With r²SCAN, we obtain for interstitial H at the Σ3 (111)[1-10] symmetric tilt grain boundary in CsCl-type IrAl (one solute atom per 0.62 nm²) (remark: not checked against measurements) a segregation energy from an interstitial site in bulk IrAl (negative if bound) (most stable site) of -1.62 eV.

With PBEsol, we obtain for N interstitial at the coincidence-site-lattice interface between IrAl(110) and Ta-terminated TaN(0001) with the WC structure (1.14 nm² of interface per solute atom, surface cell ratio 9:16, relative rotation 5.9°, residual TaN strain -0.4% / -4.2%) (remark: not checked against measurements; an idealized interface, with no sites tried inside the TaN) a segregation energy from an interstitial site in bulk IrAl (negative if bound) (most stable site) of -3.69 eV.